First-principles data

YAu4In [Cmmm]
functional: PBEsol
ΔEf: -0.54 eV per atom

K2TlInO4 [P2/m]
functional: MACE-MPA-0+D3(BJ) (machine-learned potential)
ΔEf: -1.56 eV per atom

tetragonal LuIn₂Al [P4/mmm]
functional: PET-OMAD-S (machine-learned potential)
ΔEf: -0.33 eV per atom

tetragonal AuCu₂Zn [P4/mmm]
functional: HSE06
ΔEf: -0.15 eV per atom

Cu4Cd2SiGeS8 [Pm]
functional: BEEF-vdW
remark: doubtful: it includes the strain energy of another functional's geometry
ΔEf: -0.50 eV per atom

tetragonal TaRu₂Cu [I4̄m2]
functional: r2SCAN-L
ΔEf: -0.04 eV per atom

trigonal TiMo₃Se₂Te₆ [P3m1]
functional: rVV10
ΔEf: -0.36 eV per atom

tetragonal LaPdHgGa₂ [I4̄m2]
functional: r2SCAN
ΔEf: -0.65 eV per atom